Computed values

Formula, System, Functional, Substitution energy [eV]
cubic tantalum monocarbide, "nitrogen substitutional on carbon, 1-in-16 replacement", PET-OMat-S (machine-learned potential), -0.8